Simulation summary

amorphous gallium zinc oxide with an atomic Ga:Zn ratio of 5:1, O atom (bonded to 3 Ga at 1.85 to 1.89 Å) (the 2nd highest in coupling of 4 such), defect-free, quenched sample 8 by DFT (r2SCAN) (remark: such values missed their lab check; a learned potential made the glass) => quadrupole coupling C_Q of ¹⁷O 5.77 MHz, field-gradient asymmetry η 0.32
amorphous phase of In-Ga-Zn-O with 1:4:1 cation stoichiometry, O atom (bonded to 2 Ga and 1 Zn at 1.83 to 1.88 Å), defect-free, quenched sample 4 by DFT (r2SCAN) (remark: such values missed their lab check; a learned potential made the glass) => quadrupole coupling C_Q of ¹⁷O 4.88 MHz, field-gradient asymmetry η 0.45
amorphous In-Ga-Zn oxide (In:Ga:Zn = 2:3:1), O atom (bonded to 2 In and 1 Ga at 1.84 to 2.15 Å), defect-free, quenched sample 7 by DFT (r2SCAN) (remark: such values missed their lab check; a learned potential made the glass) => quadrupole coupling C_Q of ¹⁷O 5.03 MHz, field-gradient asymmetry η 0.51
amorphous gallium zinc oxide with an atomic Ga:Zn ratio of 1:1, O atom (bonded to 1 Ga and 2 Zn; 3.03 Å from the defect) at an O vacancy (charge 0; the missing O was bonded to 2 Ga and 1 Zn; nearest metals Ga at 1.5 Å, Ga at 1.6 Å, Zn at 2.3 Å, Zn at 3.3 Å and Ga at 3.6 Å) by HSE06 on r2SCAN geometries (remark: such values missed their lab check; a learned potential made the glass) => quadrupole coupling C_Q of ¹⁷O 6.03 MHz
amorphous indium gallium oxide with an atomic In:Ga ratio of 1:5, O atom (bonded to 1 In and 2 Ga; 2.15 Å from the defect) at an O vacancy (charge 0; the missing O was bonded to 1 In and 2 Ga; nearest metals Ga at 1.3 Å, Ga at 1.4 Å, In at 2.6 Å, Ga at 3.3 Å and In at 3.7 Å) by DFT (r2SCAN) (remark: such values missed their lab check; a learned potential made the glass) => quadrupole coupling C_Q of ¹⁷O 5.91 MHz, field-gradient asymmetry η 0.41